| Compound | Space group | System | Method | Remark | Surface energy γ [J/m2] |
|---|---|---|---|---|---|
| Sc2In2AlN5 | C2/m | (100) surface, 13.7 Å thin film | PET-OMat-S (machine-learned potential) | - | 2.20 |
| B19 TiPt | Pmma | (100) surface, 13.7 Å thin film | DFT (PBEsol) | - | 2.07 |
| Al2CS | R3m | (11-20) surface, 3.5 Å film | DFT-LDA | doubtful: it includes the strain energy of another functional's geometry | 0.89 |
| InGaP2 | Pmn2_1 | (100) surface, 4.0 Å thin film | DFT-LDA | doubtful: it includes the strain energy of another functional's geometry | 0.68 |
| ScAuGa | P63mc | (11-20) surface, 4.4 Å film | DFT (PBE) | - | 1.21 |
| rock salt NiO | - | (001) surface, 6.3 Å thin film | RPBE | not the ground state; doubtful: it includes the strain energy of another functional's geometry | 0.59 |
| Ga2AlNAs2 | Imm2 | (100) surface, 7.4 Å thin film | PBE+D3(BJ) | doubtful: it includes the strain energy of another functional's geometry | 0.80 |
| CsCNS | Pnma | (100) surface, 7.9 Å thin film | PET-OMat-S (machine-learned potential) | - | 0.07 |